melt-quenched amorphous InGaZnO₄ (quench rate 270 K/ps), Zn atom (neighbours O at 1.86, 1.90 and 2.00 Å; nearest metal Ga at 3.03 Å; 2.63 Å from the defect) at interstitial H (charge +1; as a hydroxyl; nearest metals Zn at 2.4 Å, Zn at 2.6 Å, In at 2.7 Å, Ga at 3.0 Å and In at 3.0 Å) by HSE06 ΔSCF on r2SCAN geometries (remark: not checked against measurements; a learned potential made the glass; includes a lasting rearrangement of the glass; without the cell's charged background, about 0.2 eV higher per unit of positive charge) -> core-electron binding energy shift ΔCEBE of Zn 2p from the Zn mean in the defect-free film 0.41 eV
Ir(111) surface with a 1/4 ML (2×2) oxygen overlayer in fcc hollow sites, N atom (in C10H28N5Ta; bonded to 2 C and Ta; N-C 1.32 to 1.47 Å, N-Ta 2.23 Å) of reacted Ta(NMe2)5 (split into C10H28N5Ta (on Ir and O) and 2 × H (on Ir)), coverage 0.98 × 10¹⁴ cm⁻² by r2SCAN ΔSCF on r2SCAN+rVV10 geometries (remark: its lab check passed, but had no case like this; other products may be lower) -> N 1s core-level binding energy relative to EF (calibrated against one experimental peak) 397.49 eV